Calculated properties

With HSE06 on r²SCAN geometries, we obtain for an O atom (bonded to 2 In and 1 Ga; to 2 In, 1 Ga and 1 Zn without the defect; 3.46 Å from the defect) at interstitial H (charge +1; as a hydroxyl; nearest metals Zn at 2.6 Å, Zn at 2.6 Å, Zn at 2.7 Å, In at 2.9 Å and Ga at 3.1 Å) in amorphous InGaZnO4 (cooled at 270 K/ps) (remark: such values missed their lab check; a learned potential made the glass) a C_Q (e²qQ/h) of ¹⁷O of 3.18 MHz.